alpha-cristobalite SiO₂ (101) surface carrying 4.9 × 10¹⁴ single silanols/cm², band of the torsion of OH bonded to Si (one mode per cell) at the reacting site before the step O-HfCl3* + H2S → O-HfCl2(SH)* + HCl (earlier: HfCl4 binds at O-H and loses Cl as HCl), 1.6 nm² cell | rev-vdW-DF2 (remark: such values missed their lab check in r2SCAN+rVV10) | ω_harm 501 cm^-1
H-terminated Si(110) (apart from the reaction site), band of the umbrella of SiH3 bonded to Ge (one mode per cell) at the reacting site after the step SiH4(g) → SiH3* + H* (at two bonded surface atoms (bare Ge and bare Ge)), 1.3 nm² cell | r2SCAN+rVV10 (remark: the product may have lower forms) | ω_harm 862 cm^-1 | harmonic wavenumber with deuterium substituted for hydrogen 637 cm^-1